DFT results

bare Ta(110) slab, surface Ta atom (bonded to 10 Ta, and to O and 2 C of the adsorbate; 0.1 Å above the adsorbate-free surface's top heavy atom) beside intact adsorbed acetylacetone (enol), coverage 0.81 per nm² by r2SCAN+rVV10 → shortest bond length Ta-Ta 2.86 Å, longest bond length Ta-Ta 3.37 Å, bond length Ta-O (to the adsorbate) 2.24 Å, shortest bond length Ta-C (to the adsorbate) 2.30 Å, longest bond length Ta-C (to the adsorbate) 2.39 Å